DFT results

Calculations on Cd6ZnHg3Se2Te8 [C2] with SevenNet-0 (machine-learned potential) yield a bulk modulus B of 36 GPa.

Calculations on the point defect V$_{\mathrm{O}}^{0}$ in cubic perovskite BaO$_{3}$Zr (40-atom cell) with GGA-PBEsol yield a computed widest band gap in the vicinity of the Fermi level of 2.527 eV and a computed energy of the lowest unoccupied state relative to the highest occupied state of 0.000 eV. Experiment gives undoped BaO3Zr (cubic perovskite, Pm-3m) a band gap of 5.3 eV.

With SevenNet-0 (machine-learned potential), we obtain for Al$_{9}$Rh$_{2}$ [P2$_{1}$/c] a formation energy per atom of -0.53 eV atom⁻¹.

Calculations on the point defect V$_{\mathrm{Zn}}^{0}$ (site 1 of 2) in ordered Mg$_{0.5}$Zn$_{0.5}$O [C2/m] (24-atom cell) with r²SCAN+D4 yield a total spin moment per cell of 2 μ_B and a maximum local spin moment of 0.230 μ_B.